Simulation summary

Compound & Symmetry & System & Functional & Remark & Result \\
\hline
GeSSe & P3m1 & two-dimensional crystal, 1 monolayer & DFT-LDA & doubtful & valence band maximum below the vacuum level 5.62 eV \\
ZrTi2VC4 (zirconium titanium vanadium carbide) & Pmmm & Mn on the vanadium site, 1 out of 4 & MACE-MPA-0 (machine-learned potential) & - & substitutional energy 1.89 eV \\